DFT results

AgAl2AsTe2 in #119 by sX-LDA → theoretical smallest direct gap 1.328 eV